First-principles data

Calculations on higher manganese silicide Mn4Si7 with r²SCAN yield a bulk modulus of elasticity of 154 GPa. With r²SCAN, we obtain for monoclinic copper difluoride a hole mass 6° off the bc-plane normal of 2.9 m0, a valence-band hole effective mass at an angle of 6° to c of 6.2 m0 and a hole effective mass along the b axis of 7.0 m0. With r²SCAN, we obtain for PtSnO4 [#10] a bulk modulus K of 212 GPa. Calculations on Cs2CoTeO6 [#12] with r2SCAN+U yield an n-type DOS effective mass of 8.3 m0, an effective density of states at the conduction band edge at 300 K of 6e+20 cm⁻³, a ΔE to next CB (same spin) of 0.05 eV, an E_CBM(opposite spin) − E_CBM of 0.06 eV, a hole effective mass of 7.1 m0 and a mdh* of 5.5 m0.